Computed values

NiCa4O6 (space group R-3c), H interstitial (H_{i}) | HSE06 hybrid DFT | (0/+) defect level above the top of the valence band: 1.24 eV | donor ionization energy (0/+): 1.80 eV